DFT results

We ran r2SCAN+rVV10 on an O vacancy near the interface between amorphous SiO2 and monolayer MoS2, SiO2 on top (8.0 Å into the amorphous SiO2 from interface 1, total charge 0, reaction: Si-Si + H2O → Si-OH + H-Si) (remark: one path at one site in one model; may include a change elsewhere in the stack; not checked against measurements) and found that its ΔE_IS vs. neutral site + H2O(g) is -0.06 eV, its transition-state energy, E_TS, with the bare neutral site and H2O in the gas phase as the energy zero is 0.85 eV and its energy of the final state with respect to the neutral site plus free H2O is -2.14 eV.
We ran r2SCAN on a regular Si–Si bond near the relaxed Si0.25Ge0.75(001)/SiO2 interface (0.7 Å into the Si0.25Ge0.75 from interface 2, total charge 0, reaction: Si-Si + H2O → Si-OH + H-Si) (remark: one path at one site in one model; the bonds that change differ from those named; the reactants have a lower arrangement; not checked against measurements) and found that its ΔE_IS vs. neutral site + H2O(g) is 0.02 eV.
When a pristine Si-O bond near the interface of HfO2/SiO2 on Si-lattice-strained Si0.75Ge0.25(001) (1.7 Å into the amorphous SiO2 from interface 1, the upper (001) face of Si0.75Ge0.25 against SiO2, total charge 0, reaction: among the atoms of Si-O + H2O, a step that breaks Hf-O and O-H and forms O-H and Si-O) is calculated with HISS (remark: one path at one site in one model; an end point may not be fully relaxed; not checked against measurements), the ΔE_IS vs. neutral site + H2O(g) is -1.59 eV and the energy of the final state with respect to the neutral site plus free H2O is 0.94 eV.
When a normal Si-O bond close to the Si(001)/HfSiO4 interface (0.1 Å into the Si from interface 1, the upper (001) face of Si against HfSiO4, total charge 0, reaction: among the atoms of Si-O + H2O, a step that breaks O-H and forms Si-O and O-H) is calculated with HSE06 (remark: one path at one site in one model; not checked against measurements), the ΔE_IS vs. neutral site + H2O(g) is 0.02 eV and the energy of the final state with respect to the neutral site plus free H2O is 1.16 eV.
When an O vacancy near the interface of SiO2 on Si0.75Ge0.25(110) at the in-plane lattice constant of Si (0.1 Å into the Si0.75Ge0.25 from interface 1, total charge 0, reaction: Si-Si + H2O → Si-OH + H-Si) is calculated with r2SCAN (remark: one path at one site in one model; an end point may not be fully relaxed; not checked against measurements), the ΔE_IS vs. neutral site + H2O(g) is -0.12 eV, the transition-state energy, E_TS, with the bare neutral site and H2O in the gas phase as the energy zero is 1.41 eV and the energy of the final state with respect to the neutral site plus free H2O is -0.62 eV.
When a regular Si-N bond in the near-interface region between nitrided SiO2 and the polar faces of 4H-SiC (1.2 Å into the 4H-SiC from interface 2, the C face, (000-1), of 4H-SiC against nitrided SiO2, total charge 0, reaction: among the atoms of Si-N + H2O, a step that breaks O-H and forms N-H and Si-O) is calculated with HSE06 (remark: one path at one site in one model; not checked against measurements), the ΔE_IS vs. neutral site + H2O(g) is 1.15 eV and the energy of the final state with respect to the neutral site plus free H2O is 1.24 eV.
When an O vacancy near the interface of SiO2 on the polar faces of GaN (3.0 Å into the amorphous SiO2 from interface 1, the Ga face, (0001), of GaN against SiO2, total charge 0, reaction: Si-Si + H2O → Si-OH + H-Si) is calculated with r2SCAN (remark: one path at one site in one model; may include a change elsewhere in the stack; not checked against measurements), the ΔE_IS vs. neutral site + H2O(g) is -0.76 eV, the transition-state energy, E_TS, with the bare neutral site and H2O in the gas phase as the energy zero is 0.24 eV and the energy of the final state with respect to the neutral site plus free H2O is -1.57 eV.